Simulation summary

- ordered W₀.₅Mo₀.₅Se₁.₅Te₀.₅, free-standing 2D crystal, +0.75% in-plane uniaxial strain perpendicular to the shortest lattice vector: PBE mean electron effective mass 0.48 m_e
- AgAl₅Se₈ [F4̄3m], biaxial ε∥ = -1.5%, (001) plane: PBE mean electron effective mass 0.09 m_e
- Y₂O₂Se [P3̄m1], uniaxial [0001] strain of +2%: LAK mean electron effective mass 0.67 m_e
- HfNiSn [F-43m], on the lattice of HfPdSn: r2SCAN mean electron effective mass 0.58 m_e
- CuBS2 [I-42d], -1.2% biaxial strain in the (001) plane: PBEsol mean electron effective mass 0.44 m_e
- GeSi7 [Pmm2], +4.5% shear strain between [100] and [010]: PBE (remark: doubtful: the gap is so narrow that the bands may be inverted) mean electron effective mass 0.27 m_e
- Pb₂YNbO₆ [Fm3̄m]: PBE mean electron effective mass 0.28 m_e
- rock-salt RbBr: LDA mean electron effective mass 0.35 m_e
- PbAl₂ZrO₆ [P4/mmm]: PBEsol mean electron effective mass 0.68 m_e
- Sb₄Se₃SI₄ [Pm], uniaxial [100] strain of -1%: PBE+D3(BJ) mean electron effective mass 0.32 m_e
- Ga₂AlBAs₄ [Pm], uniaxial [100] strain of +1.5%: revPBE+D3(BJ) mean electron effective mass 0.19 m_e
- HfZr₂Si₃C₆ [P31m], at the lattice parameters of HfTi₂Si₃C₆: SCAN (remark: doubtful) mean electron effective mass 0.25 m_e
- ordered NaTa₀.₅Nb₀.₅O₃ [R3]: vdW-DF-C09 mean electron effective mass 0.63 m_e
- GaBP₂ [R3m]: vdW-DF-C09 mean electron effective mass 0.31 m_e
- Zr3N4 [I-43d]: PBE mean electron effective mass 0.59 m_e
- ordered ZnS₀.₆Se₀.₄ [R3m], at 1 GPa: PBE mean electron effective mass 0.15 m_e
- Y₄Sb₂S₃ [P4̄3m]: LAK (remark: doubtful: the gap is so narrow that the bands may be inverted) mean electron effective mass 0.13 m_e
- CuAlTe₂, free-standing 2D crystal: GLLB-SC mean electron effective mass 0.20 m_e
- ordered Ga₀.₅Al₀.₅Sb [Pmc2₁]: AM05 (remark: doubtful) mean electron effective mass 0.05 m_e
- Li₆SbBi [R3̄m], biaxial ε∥ = +1%, (0001) plane: PBE mean electron effective mass 0.33 m_e
- Cs₂Te₃ [Cmc2₁], +1.5% [100]/[010] shear strain: PBEsol mean electron effective mass 0.56 m_e
- ZrNBr [Pmmn]: r2SCAN (remark: doubtful) mean electron effective mass 0.51 m_e
- In2GaAlN4 [P3m1], +1% biaxial strain in the (0001) plane: PBE mean electron effective mass 0.10 m_e
- InGa₂N₃ [Cm], biaxial ε∥ = +1.5%, (001) plane: PBEsol mean electron effective mass 0.09 m_e
- ordered Mg₀.₇₅Zn₀.₂₅S₀.₇₅Se₀.₂₅ [Pmm2]: GLLB-SC mean electron effective mass 0.28 m_e
- ZrGeO₄ [Pmn2₁]: PBE mean electron effective mass 0.38 m_e
- Al₃Sb₂As [P3m1]: LDA mean electron effective mass 0.11 m_e
- Sr₂CaTi₃O₉ [P4/mmm], at 3 GPa: PBEsol mean electron effective mass 0.53 m_e
- ordered Mg₀.₂₅Zn₀.₇₅O [I4̄2m]: TPSS mean electron effective mass 0.21 m_e
- Ge₃Se₂S₄ [P1̄]: WC mean electron effective mass 0.32 m_e
- Mg2Zn2SeTe3 [Pm], +1% biaxial strain in the (001) plane: PBEsol mean electron effective mass 0.10 m_e
- PbZrO₃ [P4mm], biaxial ε∥ = -2%, (001) plane: PBEsol mean electron effective mass 0.33 m_e